formula & space group & method & calculated E_g [eV] \\
\hline
CsCr2OsO6 & P63/mcm & r²SCAN+U & 1.58 \\